DFT results

the transition-state structure for F diffusing into the W(110) slab (the most weakly bound atom of an adsorbed layer of 10.5 F atoms/nm² (6 per cell), with the others left on the surface, between its most stable site on the surface and that up to 2.15 Å deep) was studied in rev-vdW-DF2 (remark: the saddle leads to a state with another adatom moved), where its vibrational frequency of F in the fixed host (lower of two modes across the path) equals 409 cm⁻¹ and its vibrational frequency of F in the fixed host (higher of two modes across the path) equals 551 cm⁻¹.